r2SCAN meta-GGA gives Sc4Mg3Fe (P4/mmm) an energy of the cheapest swap of two unlike atoms of 0.43 eV. r2SCAN meta-GGA gives Ag2InBSe4 (I-4) a volume of 23.5 Å³/atom. r2SCAN meta-GGA gives AgSc7Hf16N16 (Fmmm) a shear modulus of 97 GPa and a Young's modulus of 245 GPa. r2SCAN meta-GGA gives a (11-20)-oriented MgCo6Ge6 surface (P6/mmm) (nonmagnetic calculation) a work function of 3.91 eV. r2SCAN meta-GGA predicts that the (211) surface of ScMnPt6 (Fm-3m) has a surface energy of 2.03 J/m2. GGA-PBEsol gives Zr8CO3 (C2/m) a shear modulus of 73 GPa and a Young's modulus of 190 GPa. r2SCAN meta-GGA predicts that NaDyW2O8 (I-4) has a volume of 12.6 Å³/atom. r2SCAN meta-GGA gives Ba3RuO7 (P4/mbm) a density of 6.04 g/cm³, an energy above competing phases of 136 meV/atom and a cohesive energy of 4.95 eV/atom. HSE06 hybrid DFT gives Cu2MgIn2S5 (I-42d) a calculated band gap of 1.58 eV. HSE06 hybrid DFT gives Ni3Zn (Pm-3m) a calculated band gap of 0.00 eV. r2SCAN meta-GGA gives interstitial C in Sc4ZrN5 (Immm) a binding energy of one added C atom of -4.39 eV, a volume that one added C atom takes up of 13.1 Å³ and a change of the cell's net moment with one C atom added of 0.00 μB. r2SCAN+rVV10 gives terbium(III) selenide (Tb2Se3) (Pnma) a formation energy of -2.20 eV/atom.